{"formula": "Ag4Cd2Ge2SeSTe6", "sg": "Pm", "xc": "DFT-HSE06", "remark": "doubtful: it includes the strain energy of another functional's geometry", "excess enthalpy over a mechanical mixture of Ama2 Ag2CdGeSeTe3 and Ama2 Ag2CdGeSTe3 [meV per atom]": -0.376}